Computed values

Within r2SCAN+U, CeCrOsO6 [P21/c] is found to have a magnetization M of 0.00 μB per atom.